DFT results

HSE06 gives triclinic Mg3Zn3S2Se2Te2 in P1 (remark: doubtful: it includes the strain energy of another functional's geometry) a formation energy referenced to the Cm phases of Zn3SSeTe and Mg3SSeTe of 26.64 meV atom⁻¹.